Computed values

NbEuNaKO5 [P4/nmm] was studied in HSE, where its magnetization M equals 0.67 μ_B/atom.

Within HSE06+D3, a 2D sheet of Bi2Sb4S3Te6 [Cm] (2L) is found to have a calculated minimum direct band gap of 0.861 eV.

V_{Ni}^× in AuNiV2 [P4/mmm] (32-atom simulation cell) was studied in LDA, where its D(E) averaged from about 0.4 eV below to about 0.4 eV above EF equals 1.104 states/eV per atom.

Within rVV10, a 2D sheet of Ga3SeS2 [Cm] (1L) (remark: doubtful) is found to have a hole effective mass (harmonic mean over directions) of 3.401 m₀.

PdAu2Al6 [Immm] was studied in PET-OMat-S (machine-learned potential), where its enthalpy of formation equals -0.51 eV atom⁻¹.

Within r²SCAN, Cu_{Sn}^× (site 1 of 3) in Sn6InCu3Au2 [P-3m1] (36-atom simulation cell) is found to have a mean radial displacement of the defect's first coordination shell (positive outward) of -0.194 Å and a largest host-atom relaxation distance of 0.512 Å.

Within HSE12, RuCaP [P4/nmm] is found to have a calculated band-gap energy of 0.00 eV.

Within r²SCAN, Si_{S} (site 1 of 3) in 6H-zinc monosulfide (substitution level 1/24) (remark: doubtful: the moment doesn't fit the electron count, so bands are partly filled on this k-mesh) is found to have a total magnetization of the cell of 0.875 μB and a largest local spin magnetic moment μ_spin of 0.229 μB.

RhSc6As2 [P31m] was studied in GGA-PBEsol, where its D(E) averaged from about 0.4 eV below to about 0.4 eV above EF equals 1.162 states/eV per atom.

Zn3V2O8 (trizinc divanadate) [R-3m] was studied in HSE, where its average volume per atom equals 11.1 A^3/atom.

Within r²SCAN, V_{Ni}^× (next to 2 In, 6 Ni and 3 Sb) in BiIn2Ni6Sb [P-6m2] (30-atom simulation cell) is found to have a D(E) averaged from about 0.4 eV below to about 0.4 eV above EF of 0.577 states/eV per atom.

Within r²SCAN+D3(BJ), V_{Cd}^× (site 1 of 2) in Hg2CdTe3 [P3m1] (36-atom simulation cell) is found to have a calculated HOMO-LUMO gap of 0.000 eV.

ordered Ta0.25Nb0.75W [I4mm] was studied in MS0, where its D(E) averaged from about 0.4 eV below to about 0.4 eV above EF equals 0.638 states/eV per atom and its energy relative to the composition-weighted average of NbW and TaW in their P4/nmm forms equals -1.052 meV per atom.

ordered In0.5Ga0.5Sb [R3m] was studied in r²SCAN, where its D(E) averaged from about 0.4 eV below to about 0.4 eV above EF equals 0.050 states/eV per atom.

AlInSc [P-6m2] was studied in r²SCAN, where its D(E) averaged from about 0.2 eV below to about 0.2 eV above EF equals 0.392 states/eV per atom and its mean Fermi velocity ⟨vF⟩ equals 5.357 10⁵ m/s.

the (110) zircon-type ytterbium vanadate surface (thickness t = 4.9 Å) was studied in r²SCAN (remark: 4f moments left out), where its magnetization M equals 0.00 μ_B/atom.

Within GGA-PBEsol, BiTaY2O8 [I-4m2] is found to have an enthalpy of formation of -2.57 eV atom⁻¹.

the (11-20) LiKS surface [P6_3/mmc] (thickness t = 6.2 Å) was studied in HSE, where its calculated band-gap energy equals 3.03 eV.

Within MACE-MPA-0 (machine-learned potential), Y5SiTe5 [C2/m] is found to have an enthalpy of formation of -1.36 eV atom⁻¹.

Within HSE, Hf_{Lu} in monoclinic potassium lutetium double tungstate (substitution level 1/4) is found to have a calculated largest spacing between adjacent energy levels near the Fermi level of 4.336 eV and a calculated HOMO-LUMO gap of 0.000 eV.

Ga substituting for In (site 2 of 3) in Pt3In2 [P63/mmc] (1 in 16) was studied in r²SCAN, where its D(E) averaged from about 0.4 eV below to about 0.4 eV above EF equals 0.205 states/eV per atom.

Within HSE, W_{Fe} in Fe2O3 (diiron trioxide) [R-3c] (substitution level 1/16) (remark: doubtful: the cell isn't fully relaxed) is found to have a D(E) averaged from about 0.4 eV below to about 0.4 eV above EF of 0.008 states/eV per atom, a total magnetization of the cell of 44 μB and a largest local spin magnetic moment μ_spin of 4.118 μB.

Cl_{i}^× in AgScNa2Cl6 [R3] (30-atom simulation cell) was studied in r²SCAN+D3(BJ)-ATM, where its total magnetization of the cell equals 1 μB and its largest local spin magnetic moment μ_spin equals 0.284 μB.

NbPt3 [P21/m] was studied in v2-sregTM, where its D(E) averaged from about 0.4 eV below to about 0.4 eV above EF equals 0.510 states/eV per atom.

the (010) ordered InP0.2As0.2Sb0.6 surface [Imm2] (thickness t = 4.5 Å) was studied in r²SCAN, where its IP equals 4.97 eV.

the (10-10) ordered Sn0.5Ge0.25Si0.25 surface [P-3m1] (7.3-Å-thick slab passivated with hydrogen) was studied in HSE (remark: doubtful), where its calculated band-gap energy equals 0.30 eV.

Pt substituting for Rh in CdRh2O4 [I41/amd] (1 in 8) was studied in HSE, where its calculated largest spacing between adjacent energy levels near the Fermi level equals 2.102 eV and its calculated HOMO-LUMO gap equals 0.000 eV.

SiGeC3 [Cm] was studied in GLLB-SC, where its hole effective mass (harmonic mean over directions) equals 0.422 m₀.

the (10-10) Al3PdCo2Zr3 surface [P-62m] (thickness t = 6.0 Å) was studied in vdW-DF-cx, where its vacuum work function equals 3.12 eV.

Te_{At} (site 1 of 4) in CdAt3 [C2] (substitution level 1/24) was studied in r²SCAN+rVV10 (remark: doubtful: it includes the strain energy of another functional's geometry), where its substitutional energy equals 1.37 eV.

the (100) SnAu2Ba2 surface [Immm] (thickness t = 4.8 Å) was studied in LDA, where its surface formation energy equals 0.88 J m⁻².

Within GGA-PBEsol, a neutral La vacancy (12-fold site) in La3PdIn11 [P4/mmm] (30-atom cell) is found to have a D(E) averaged from about 0.4 eV below to about 0.4 eV above EF of 0.491 states/eV per atom.